Simulation summary

amorphous TiO2 with 4.1 OH per nm², carrying the product of O-H* + Mo(MeCp)(CO)2(NO) → O-Mo(CO)2(NO)* + MeCpH, reaction Mo(CO)2(NO)* + H2 → Mo(CO)(NO)(H2)* + CO, surface cell area 1.46 nm² by r2SCAN+rVV10 (remark: one patch of a glass that a learned potential made) -> Bader charge of the reacting Mo atom at the transition state 1.70 e, Bader charge of the reacting C atom at the transition state 1.15 e
native oxide of molybdenum, modeled as amorphous MoO3 with 4.1 OH per nm², reaction Ru(EtCp)2 → C14H17Ru* + H* (by C-H scission; Ru(EtCp)2 = bis(ethylcyclopentadienyl)ruthenium) at a full inhibitor layer of pyridine (bound by pyridine → C5H4N* + H*; 2.0 per nm²), less one molecule per cell,, surface cell area 1.46 nm² by r2SCAN+rVV10 (remark: an unconfirmed saddle; its electronic state is in doubt; one patch of a glass that a learned potential made) -> Bader charge of the reacting Mo atom at the transition state 2.47 e, Bader charge of the reacting O atom at the transition state -1.17 e, Bader charge of the reacting C atom at the transition state -0.50 e, Bader charge of the reacting H atom at the transition state 0.46 e
hydroxylated monoclinic ZrO2(-111), with 4.5 bridging OH per nm², carrying the product of Mo(PhEt)2 → Mo(PhEt)* + PhEt, reaction Mo(PhEt)* + H2 → Mo(H2)* + PhEt (with the co-reactant's H-H bond parted), surface cell area 1.33 nm² by r2SCAN+rVV10 (remark: the precursor's own reaction is doubtful; the saddle covers only an earlier part of the step) -> Bader charge of the reacting Mo atom at the transition state 1.01 e
clean (10-10) facet of Ru, reaction MoF6 → MoF5* + F*, surface cell area 0.92 nm² by r2SCAN+rVV10 (remark: r2SCAN+rVV10's magnetism here may be an artefact) -> Bader charge of the reacting Mo atom at the transition state 2.26 e, Bader charge of the reacting F atom at the transition state -0.60 e
clean (110) facet of W, reaction MoO2Br2 → MoO2Br* + Br* at a full inhibitor layer of aniline (bound by aniline → C6H6N* + ½ H2; 2.7 per nm²), less one molecule per cell,, surface cell area 1.48 nm² by r2SCAN+rVV10 -> Bader charge of the reacting Mo atom at the transition state 1.15 e, Bader charge of the reacting Br atom at the transition state -0.58 e
clean (110) facet of Ta, reaction MoCl5 → MoCl4* + Cl* at a full inhibitor layer of aniline (bound by aniline → C6H6N* + ½ H2; 2.4 per nm²), less one molecule per cell,, surface cell area 1.23 nm² by r2SCAN+rVV10 -> Bader charge of the reacting Mo atom at the transition state 0.85 e, Bader charge of the reacting Cl atom at the transition state -0.68 e
Cu2O(100) with 5.6 bridging OH per nm² (a model of copper's native oxide), carrying the product of O-H* + Mo(MeCp)(CO)2(NO) → O-Mo(CO)2(NO)* + MeCpH, reaction Mo(CO)2(NO)* + H2 → Mo(CO)(NO)(H2)* + CO, surface cell area 1.43 nm² by r2SCAN+rVV10 (remark: the reference surface relaxed to a lower form; the surface rearranged as it relaxed) -> Bader charge of the reacting Mo atom at the transition state 1.55 e, Bader charge of the reacting C atom at the transition state 1.18 e
clean (111) facet of Ir, reaction MoO2Cl2 → MoO2Cl* + Cl* at a full inhibitor layer of aniline (bound by aniline → aniline*; 1.3 per nm²), less one molecule per cell,, surface cell area 1.59 nm² by r2SCAN+rVV10 (remark: an unconfirmed saddle) -> Bader charge of the reacting Mo atom at the transition state 2.09 e, Bader charge of the reacting Cl atom at the transition state -0.51 e
clean (100) facet of Cu, reaction MoCl5 → MoCl4* + Cl* at a full inhibitor layer of butanethiol (bound by BuSH → C4H9S* + ½ H2; 5.9 per nm²), less one molecule per cell,, surface cell area 1.01 nm² by r2SCAN+rVV10 (remark: an inhibitor lifts off the surface, over an unknown barrier; includes a rearrangement of the surface; the inhibitors move aside, over an unknown barrier; the reference layer relaxed to a lower form) -> Bader charge of the reacting Mo atom at the transition state 1.70 e, Bader charge of the reacting Cl atom at the transition state -0.61 e
a-SiO2 with an OH site density of 4.1 sites/nm², reaction O-H* + MoCl5 → O-MoCl4* + HCl at a full inhibitor layer of (dimethylamino)dimethyl(octyl)silane (bound by SiMe2(nOct)(NMe2) + H* → SiC10H23* + C2H7N; 2.8 per nm²), less one molecule per cell,, surface cell area 1.45 nm² by r2SCAN+rVV10 (remark: one patch of a glass that a learned potential made; the reference layer relaxed to a lower form; the slab has a lower form) -> Bader charge of the reacting Mo atom at the transition state 2.23 e, Bader charge of the reacting Cl atom at the transition state -0.55 e
β-Si3N4(0001) with 6.0 OH and 6.0 NH per nm², carrying the product of O-H* + Mo(NtBu)2(NMe2)2 → O-Mo(NtBu)2(NMe2)* + HNMe2, reaction Mo(NtBu)2(NMe2)* + H2 → MoH(NtBu)(NHtBu)(NMe2)*, surface cell area 1.50 nm² by r2SCAN+rVV10 (remark: the precursor's own reaction is doubtful; the slab has a lower form) -> Bader charge of the reacting Mo atom at the transition state 2.31 e, Bader charge of the reacting N atom at the transition state -1.16 e
amorphous WO3 with 4.1 OH per nm² (a model of tungsten's native oxide), carrying the product of Mo(PhEt)2 → Mo(PhEt)* + PhEt, reaction Mo(PhEt)* + H2 → MoH(PhEt·H)*, surface cell area 1.46 nm² by r2SCAN+rVV10 (remark: one patch of a glass that a learned potential made; the precursor's own reaction is doubtful) -> Bader charge of the reacting Mo atom at the transition state 1.73 e, Bader charge of the reacting C atom at the transition state 0.03 e
clean (110) facet of Mo, reaction Si(NCO)4 → Si(NCO)3* + NCO* at a full inhibitor layer of butanethiol (bound by BuSH → C4H9S* + ½ H2; 5.9 per nm²), surface cell area 1.54 nm² by r2SCAN+rVV10 (remark: the inhibitors move aside, over an unknown barrier) -> Bader charge of the reacting Mo atom at the transition state 0.46 e, Bader charge of the reacting Si atom at the transition state 2.69 e, Bader charge of the reacting N atom at the transition state -1.52 e
bare β-Mo2N(001), reaction Hf(NMe2)4 → Hf(NMe2)3* + NMe2* (Hf(NMe2)4 = tetrakis(dimethylamido)hafnium), surface cell area 1.44 nm² by r2SCAN+rVV10 (remark: its electronic state is in doubt; r2SCAN+rVV10's magnetism here may be an artefact; the saddle may be that of another motion; the slab has a lower form) -> Bader charge of the reacting Mo atom at the transition state 1.00 e, Bader charge of the reacting Hf atom at the transition state 1.98 e, Bader charge of the reacting N atom at the transition state -1.17 e